PBEsol gives neutral V_Mg (site 2 of 3) in monoclinic MgZnO2 in C2 (vs. pure elements, 36 atoms/cell) a defect formation enthalpy ΔH_f of 8.24 eV. PBE gives neutral V_Si (next to 2 Si, 3 Ti and 4 Zr) in orthorhombic ZrTiSi2 in Pmc21 (vs. pure elements, 32 atoms/cell) a defect formation enthalpy ΔH_f of 2.60 eV. r2SCAN+D4 gives neutral V_Se in β-indium(II) selenide (In-rich chemical potentials, 32 atoms per supercell, biaxial ε_∥ = -4.5% in (0001)) (remark: doubtful: it includes the strain energy of another functional's geometry) a defect formation enthalpy ΔH_f of 0.92 eV. r2SCAN predicts that neutral Ag_i in trigonal ScAgGe in P31m (vs. pure elements, 27 atoms/cell) has a defect formation enthalpy ΔH_f of 3.61 eV.